According to r2SCAN, a TaIr/InGaP2 (001) Schottky contact has a specific interfacial energy of 0.71 J/m^2.

According to r2SCAN, the interface between crystalline Ag3Cu and a-ZrO2, with 4.5 interfacial O atoms per nm² (remark: a learned potential made the glass; this method failed its lab check) has a Φm,eff of 5.767 eV.

At the r2SCAN+rVV10 with HSE06 band edges level, hexagonal AcCl3 (10-10) contacted by orthorhombic Cr3C (010) (remark: this method failed a lab check: a barrier's change between two metals on one substrate) shows an n-type barrier height of 1.61 eV and a p-type barrier height of 4.66 eV.

According to r2SCAN+rVV10 with HSE06 band edges, tetragonal PdSe (001)/cubic CsCl (100) has a valence-band edge of PdSe above that of CsCl of 1.51 eV and a conduction-band edge of PdSe above that of CsCl of -4.17 eV.

At the r2SCAN with HSE06 band edges level, the interface between Ru3W and a-ZrO2 (remark: a learned potential made the glass; doubtful) shows a p-type barrier height of 3.564 eV.

According to r2SCAN, a Ta2Si/Si (111) Schottky contact, with segregated Se has a specific interfacial energy of 1.34 J/m^2.

According to r2SCAN+rVV10, a trigonal Ag2BaS2 (0001)/SiO2 (110) (I-42d) stack has a shortest interfacial contact distance of 2.15 Å.

According to r2SCAN with hybrid band edges, 4H-SiC covered by a-Si2Y2O7 (remark: a learned potential made the glass; this method failed a lab check: barrier for electrons) has a conduction band offset (Si2Y2O7 relative to 4H-SiC) of 1.427 eV.

According to r2SCAN+rVV10 with HSE06 band edges, P63mc GaN(11-20) on Pa-3 FeS2(100) has a valence-band edge of GaN above that of FeS2 of -0.07 eV and a conduction-band edge of GaN above that of FeS2 of 0.89 eV.

At the r2SCAN+rVV10 level, R-3m KNdS2(10-14) on I4/mmm Ba3In2O6(001) shows a work of separation (WoS) of 1.28 J/m^2, a shortest interfacial contact distance of 2.36 Å and an interfacial dipole of 1.63 eV.

At the r2SCAN level, Be in place of Ge or Si at the interface of Si0.5Ge0.5 on Ge(001) (0.78×10¹⁴ per cm²) (remark: the alloy is an ordered stand-in) shows an impurity energy at the interface relative to the Ge interior of 0.08 eV and an impurity segregation energy (interface minus bulk Si0.5Ge0.5) of -0.46 eV.

At the r2SCAN+rVV10 with HSE06 band edges level, tetragonal Cu2CdGeSe4 (001)/tetragonal ZnGeAs2 (100) shows a valence-band edge of Cu2CdGeSe4 above that of ZnGeAs2 of -0.99 eV and a conduction-band edge of Cu2CdGeSe4 above that of ZnGeAs2 of -1.18 eV.

At the HSE06 with spin–orbit coupling level, In0.8125Ga0.1875As0.5625P0.4375/In0.375Al0.125Ga0.5As on In0.6875Al0.3125As(001) shows a conduction-band edge of In0.375Al0.125Ga0.5As above that of In0.8125Ga0.1875As0.5625P0.4375 of 0.064 eV, a valence-band edge of In0.8125Ga0.1875As0.5625P0.4375 above that of In0.375Al0.125Ga0.5As of -0.180 eV, a calculated band gap Eg of In0.8125Ga0.1875As0.5625P0.4375 of 0.806 eV and a calculated band gap Eg of In0.375Al0.125Ga0.5As of 0.689 eV.

According to r2SCAN, an α-FeSi2/Si (111) Schottky contact, with segregated Se has a specific interfacial energy of 1.33 J/m^2.

At the r2SCAN level, Si(110)/MoSi2(001) heterointerface with N atoms occupying Si sites (sheet concentration of 1.59×10¹⁴ atoms/cm²) (remark: another sort of site lies lower; the contact is strongly strained; the reference site may not be converged; a lone dopant may differ; an idealized interface; this method failed its lab check) shows an impurity energy at the interface relative to the Si interior of -1.83 eV, an impurity segregation energy (interface minus bulk MoSi2) of -3.86 eV and a relative solute energy in bulk MoSi2 (solute in bulk Si taken as zero) of 2.03 eV.

At the r2SCAN+rVV10 level, Pm-3m SrHg(110) on Ia-3 In2O3(110) (remark: this method failed a lab check: work of separation) shows a work of separation (WoS) of 1.85 J/m^2.

According to r2SCAN+rVV10 with HSE06 band edges, cubic GaP (110) contacted by cubic VRh3 (110) (remark: this method failed a lab check: a barrier's change between two metals on one substrate) has an n-type barrier height of 1.69 eV and a p-type barrier height of 0.52 eV.

According to r2SCAN+rVV10 with HSE06 band edges, rhombohedral Al4C3 (0001)/hexagonal ZnO (0001)A has a valence-band edge of Al4C3 above that of ZnO of 1.96 eV and a conduction-band edge of Al4C3 above that of ZnO of 1.58 eV.

At the HSE06 with spin–orbit coupling level, GaSb/In0.9375Ga0.0625As on InAs(110) shows a conduction-band edge of In0.9375Ga0.0625As above that of GaSb of -0.974 eV, a valence-band edge of GaSb above that of In0.9375Ga0.0625As of 0.615 eV, a calculated band gap Eg of GaSb of 0.619 eV and a calculated band gap Eg of In0.9375Ga0.0625As of 0.260 eV.

At the r2SCAN+rVV10 level, an orthorhombic Sc2S3 (001)/tetragonal InGaSb2 (100) [zincblende (110)] stack shows a work of separation (WoS) of 0.38 J/m^2, a shortest interfacial contact distance of 2.68 Å and an interfacial dipole of -0.02 eV.

At the r2SCAN with HSE06 band edges level, MgAu on c-BN(001) (remark: this method failed its lab check) shows an n-type barrier height of 2.48 eV and a p-type barrier height of 3.31 eV.

According to r2SCAN+rVV10, a cubic Si (100)/tetragonal WO3 (001) stack has a work of separation (WoS) of 1.57 J/m^2, a shortest interfacial contact distance of 1.66 Å and an interfacial dipole of -1.05 eV.

According to r2SCAN, N-doped CoSi2/Si(001) interface with a half-filled Co plane (N on Si site) (sheet concentration of 0.84×10¹⁴ atoms/cm²) (remark: another sort of site lies lower; the contact is strongly strained; an idealized interface; this method failed its lab check) has an impurity energy at the interface relative to the Si interior of -0.92 eV and an impurity segregation energy (interface minus bulk CoSi2) of -2.66 eV.

According to r2SCAN with hybrid band edges, amorphous Nb0.8Y0.2O2.3 on Ga2AsSb (remark: a learned potential made the glass; this method failed its lab check) has a conduction band offset (Nb0.8Y0.2O2.3 relative to Ga2AsSb) of 1.167 eV and a valence band offset (barrier for holes) of 3.73 eV.

According to r2SCAN+rVV10 with HSE06 band edges, monoclinic CaGa4O7 (20-1)/hexagonal BaAgP (0001) has a valence-band edge of CaGa4O7 above that of BaAgP of -4.18 eV and a conduction-band edge of CaGa4O7 above that of BaAgP of -0.43 eV.

According to r2SCAN with HSE06 band edges, a PtIn2/Ge (110) Schottky contact (remark: this method failed its lab check) has an n-type barrier height of 0.65 eV and a p-type barrier height of 0.00 eV.

According to r2SCAN+rVV10 with HSE06 band edges, cubic KNiF3 (100) contacted by cubic Y2C3 (100) (remark: this method failed a lab check: a barrier's change between two metals on one substrate) has an n-type barrier height of 2.09 eV and a p-type barrier height of 4.16 eV.

According to r2SCAN with hybrid band edges, GaN covered by a-Ca0.6Sr0.4O (remark: a learned potential made the glass) has a valence band offset (barrier for holes) of 0.538 eV.

According to r2SCAN+rVV10 with HSE06 band edges, cubic AlAs (110)/rhombohedral MnTiO3 (01-12) has a valence-band edge of AlAs above that of MnTiO3 of 1.71 eV and a conduction-band edge of AlAs above that of MnTiO3 of 0.34 eV.

According to r2SCAN+rVV10, a monoclinic Ba3As14 (011)/orthorhombic ZnAs (001) stack has a work of separation (WoS) of 0.17 J/m^2, a shortest interfacial contact distance of 2.43 Å and an interfacial dipole of -0.41 eV.

At the r2SCAN with HSE06 band edges level, V2AlC on diamond(001) (remark: this method failed its lab check) shows an n-type barrier height of 4.14 eV and a p-type barrier height of 1.15 eV.

According to r2SCAN+rVV10 with HSE06 band edges, cubic CdO (100)/orthorhombic ZrO2 (100) has a valence-band edge of CdO above that of ZrO2 of 0.92 eV and a conduction-band edge of CdO above that of ZrO2 of -3.70 eV.